First-principles data

Task: estimate the PBE0-D3(BJ) result for the gas-phase reaction Al(allyl)3 → Al(allyl)2 + allyl.
Answer: minimum Al-C distance to the leaving ligand in the reactant 1.989 Å, maximum Al–C bond distance to the dissociating ligand in the undissociated reactant 3.829 Å, total Wiberg-Mayer bond index to the leaving ligand 0.80, relaxed bond stiffness (inverse compliance) of the bond being cleaved 193 N/m, QTAIM charge of the leaving ligand in the reactant -0.73 e and vertical electronic dissociation energy (unrelaxed fragments) 324 kJ/mol